Computed values

Ru₇B₃ in P6₃mc
functional: the RPA on the rivals' mixture (on r2SCAN's orbitals)
RPA energy with respect to decomposition products: 66 meV per atom

BiY₄Te₃ in I4/mmm
functional: the RPA on the rivals' mixture (on r2SCAN's orbitals)
RPA energy with respect to decomposition products: 32 meV per atom

AlZn₂CuTe₄ in I4̄2m
functional: the RPA on the rivals' mixture (on r2SCAN's orbitals)
RPA energy with respect to decomposition products: 1 meV per atom